LaFe2In2B (space group P4/mmm) / DFT (PBEsol) / lowest optical phonon at the zone centre (negative if imaginary) 83.25 cm⁻¹
Br$_6$Li$_2$SbTl (space group R$\bar{3}$) / PET-OMat-S (machine-learned potential) / lowest optical phonon at the zone centre (negative if imaginary) 27.98 cm⁻¹